monoclinic HfO₂, Nb substitutional on Hf neighboring a H interstitial defect, spin state with total moment 0 μB for defect charge 0 and 1 μB for defect charge -1 | DD-r2SCAN (remark: such barriers missed their lab check, and real ones can be far lower) | ΔEb for e⁻ capture (Marcus), initial charge state 0: 0.26 eV